First-principles data

With r2SCAN, we obtain for cubic BaNbO3 (face: (1 0 0)) a γ_(100) for the most stable termination of 0.72 J/m^2. Calculations on Zr5Ga3C in #193 (face: (1 0 0)) with r2SCAN yield a γ_(100) for the most stable termination of 1.70 J/m^2 and a work function Φ of the (100) surface (lowest-energy termination) of 4.68 eV. With r2SCAN, we obtain for K3Pt4In4 in I-43m (face: (1 0 0)) a γ_(100) for the most stable termination of 0.25 J/m^2 and a work function Φ of the (100) surface (lowest-energy termination) of 2.00 eV. Calculations on TiV2O4 in Fd-3m (face: (1 0 0)) with r²SCAN+rVV10 yield a γ_(100) for the most stable termination of 1.57 J/m^2.